DFT results

crystal & symmetry & case & functional & remark & result \\
\hline
ScSnO2F & P4mm & - & r2SCAN meta-GGA & without LO-TO splitting & highest-frequency Γ mode without LO–TO splitting 530 cm-1 \\
K$_{2}$OsO$_{2}$Cl$_{4}$ & No. 139 & - & r2SCAN meta-GGA & has imaginary modes; without LO-TO splitting & highest-frequency Γ mode without LO–TO splitting 954 cm-1 \\
CdP$_{2}$ & No. 98 & - & HSE06+SOC & - & thermopower of the undoped material at 900 K assuming DOS-proportional scattering -549 μV K⁻¹ \\
YAlCO & No. 186 & - & r2SCAN meta-GGA & without LO-TO splitting & highest-frequency Γ mode without LO–TO splitting 797 cm-1 \\
SrCa2SbN & P4/mmm & - & r2SCAN meta-GGA & - & square root of the per-axis mean-square displacement (MSD) of Sr at 0 K 0.042 angstrom; square root of the per-axis mean-square displacement (MSD) of Ca at 0 K 0.055 angstrom; square root of the per-axis mean-square displacement (MSD) of Sb at 0 K 0.041 angstrom; square root of the per-axis mean-square displacement (MSD) of N at 0 K 0.060 angstrom \\
hexagonal WC & No. 187 & - & r2SCAN meta-GGA & - & SC transition temperature (mu star = 0.10) 0.00 K; SC transition temperature (mu star = 0.16) 0.00 K \\
MnTi$_{2}$SbO$_{8}$ & No. 65 & - & r2SCAN+U & - & √⟨u_a²⟩ of Mn at 298 K 0.063 angstrom; Mn rms displacement from equilibrium along b, ⟨u_b²⟩^(1/2), at 298 K 0.064 angstrom; Mn c-axis RMS displacement at 298 K 0.051 angstrom; √⟨u_a²⟩ of Ti at 298 K 0.068 angstrom; Ti rms displacement from equilibrium along b, ⟨u_b²⟩^(1/2), at 298 K 0.078 angstrom; Ti c-axis RMS displacement at 298 K 0.061 angstrom \\
In$_{2}$MoO$_{6}$ & No. 136 & at 600 K & r2SCAN meta-GGA & - & κ$_{L}$ 4.0 W m⁻¹ K⁻¹; lattice thermal conductivity without isotope scattering 4.0 W m⁻¹ K⁻¹; lattice contribution to the thermal conductivity with 100 nm grains 3.4 W m⁻¹ K⁻¹; lattice thermal diffusivity 1.3 mm²/s; ρc_v 3.13 MJ/(m³ K); mode-heat-capacity-weighted average anharmonic linewidth as a percentage of frequency 7.7 \\